{"formula": "RhCo", "sg": "P-6m2", "case": "Fe substituting for Co, 1 in 18", "xc": "PBEsol", "substitution energy [eV]": -0.06}
{"formula": "GaAlN2", "sg": "Pmc21", "case": "B substituting for Ga, 1 in 8", "xc": "PBE", "substitution energy [eV]": 0.30}
{"formula": "IrCu6Al", "sg": "P4/mmm, tetragonal", "case": "gold replacing iridium (Au_{Ir}), 1 in every 4 substituted", "xc": "MACE-MPA-0 (machine-learned potential)", "substitution energy [eV]": -0.51}
{"formula": "ordered Zr0.5Ti0.5PtSi", "sg": "Pmn21, orthorhombic", "case": "gallium replacing silicon (Ga_{Si}) (next to 4 Pt, 3 Ti and 2 Zr), 1 in every 8 substituted", "xc": "PBEsol", "substitution energy [eV]": 0.90}
{"formula": "ordered Hg0.5Zn0.5S0.5Se0.5", "sg": "Pmm2, orthorhombic", "case": "chlorine replacing selenium (Cl_{Se}), 1 in every 8 substituted", "xc": "r2SCAN", "remark": "doubtful", "substitution energy [eV]": 0.18}
{"formula": "Ti2NbN3", "sg": "I4/mmm, tetragonal", "case": "bismuth replacing niobium (Bi_{Nb}), 1 in every 5 substituted", "xc": "r2SCAN", "substitution energy [eV]": 7.55}
{"formula": "WReO6", "sg": "P4/mmm, tetragonal", "case": "vanadium replacing tungsten, 1 in every 4 substituted", "xc": "PBE", "remark": "doubtful", "substitution energy [eV]": 0.71}
{"formula": "D019 YAl3", "sg": "P63/mmc", "case": "Ga substituting for Al, 1 in 18", "xc": "PBEsol", "substitution energy [eV]": -0.21}
{"formula": "Fe2Ni", "sg": "I4/mmm, tetragonal", "case": "chromium replacing iron (Cr_{Fe}), -2% (001) epitaxial strain, dopant fraction 1/18", "xc": "PBE", "remark": "doubtful", "substitution energy [eV]": -0.02}
{"formula": "NbMoN2", "sg": "P-6m2, hexagonal", "case": "indium replacing molybdenum (In_{Mo}), 1 in every 9 substituted", "xc": "PET-OMAD-S (machine-learned potential)", "substitution energy [eV]": 1.95}
{"formula": "cubic trilithium bismuthide", "sg": "Fm-3m, cubic", "case": "lead replacing lithium (Pb_{Li}) (next to 4 Bi and 4 Li), 1 in every 24 substituted", "xc": "r2SCAN", "substitution energy [eV]": 2.51}
{"formula": "CaZn2Sb2", "sg": "P-3m1", "case": "S substituting for Sb, 1 in 12", "xc": "MACE-MPA-0 (machine-learned potential)", "substitution energy [eV]": -1.11}
{"formula": "TaBGe2", "sg": "P3m1, trigonal", "case": "phosphorus replacing germanium (P_{Ge}) (7-fold site), 1 in every 18 substituted", "xc": "WC", "remark": "doubtful: it includes the strain energy of another functional's geometry", "substitution energy [eV]": -0.16}
{"formula": "NbNiAl2", "sg": "I-4m2, tetragonal", "case": "silicon replacing aluminum (Si_{Al}) (site 2 of 2), 1 in every 18 substituted", "xc": "PW91", "remark": "doubtful: it includes the strain energy of another functional's geometry", "substitution energy [eV]": -0.10}
{"formula": "Mg2Ag", "sg": "I4/mmm, tetragonal", "case": "indium replacing magnesium (In_{Mg}), 1 in every 18 substituted", "xc": "PET-MAD-S 1.6 (machine-learned potential)", "substitution energy [eV]": -0.10}
{"formula": "Cu2HgBr4", "sg": "I-42m, tetragonal", "case": "silver replacing mercury (Ag_{Hg}), 1 in every 5 substituted", "xc": "r2SCAN", "substitution energy [eV]": -0.06}
{"formula": "ordered In0.2Ga0.8As", "sg": "Cm, monoclinic", "case": "antimony replacing arsenic (Sb_{As}) (site 2 of 5), 1 in every 15 substituted", "xc": "PBE", "substitution energy [eV]": 0.66}
{"formula": "NaMo3Se3", "sg": "P63/m, hexagonal", "case": "potassium replacing sodium (K_{Na}), 1 in every 4 substituted", "xc": "PBE", "substitution energy [eV]": -0.43}
{"formula": "Ge3C", "sg": "R3m", "case": "Al substituting for Ge (next to 3 C), 1 in 21", "xc": "PBE", "remark": "doubtful: it includes the strain energy of another functional's geometry", "substitution energy [eV]": -1.59}
{"formula": "TaNbWSi6", "sg": "P2", "case": "Ga substituting for Si (next to 1 Nb, 9 Si, 1 Ta and 3 W), 1 in 24", "xc": "MACE-MPA-0 (machine-learned potential)", "substitution energy [eV]": 0.69}
{"formula": "cuprite-type argentous oxide", "case": "chlorine replacing oxygen (Cl_{O}), 1 in every 8 substituted", "xc": "SCAN", "remark": "doubtful: it includes the strain energy of another functional's geometry", "substitution energy [eV]": 1.34}
{"formula": "Ga2AlP2Sb", "sg": "P3m1, trigonal", "case": "sulfur replacing phosphorus (S_{P}) (next to 1 Al and 3 Ga), 1 in every 8 substituted", "xc": "PBE", "substitution energy [eV]": 0.17}
{"formula": "ScSnSe2I", "sg": "I-4m2", "case": "Li substituting for Sn, 1 in 5", "xc": "vdW-DF-cx", "remark": "doubtful: it includes the strain energy of another functional's geometry", "substitution energy [eV]": -1.42}
{"formula": "2H-tin(IV) sulfide", "sg": "P-3m1, trigonal", "case": "antimony replacing tin (Sb_{Sn}), -1.2% (0001) epitaxial strain, dopant fraction 1/9", "xc": "r²SCAN+D3(BJ)", "remark": "doubtful: it includes the strain energy of another functional's geometry", "substitution energy [eV]": 1.33}